First-principles data

crystal  space group  functional  G-modulus [GPa]  Young's modulus (Y) [GPa]  Poisson ratio (ν)  calculated density [g/cm3]  bulk modulus [GPa]  A^U
Co2Ni6Pt  #12  r²SCAN  98.8  258  0.31  11  222  1.1